Calculated properties

At the r²SCAN level, tellurium incorporated on the bismuth sublattice (TeBi) (8-fold site) in monoclinic RuBi2O6 (space group C2/m) (1 out of 8) shows an electronic density of states near the Fermi level (within about 0.4 eV) of 0.326 states/eV per atom.

According to GGA-PBEsol, the (100) monoclinic Al5P3As2 surface (space group C2) (13.2 Å thick layer) has a computed minimum direct band gap of 0.709 eV.

According to GGA-PBEsol, orthorhombic Ag2S3 (space group Fdd2) has a computed band gap of 0.8 eV.

At the GGA-PBEsol level, tetragonal Ru4FeGa5 (space group P4/mmm) shows a lowest zone-centre optic mode frequency (negative when imaginary) of 70.55 cm^-1.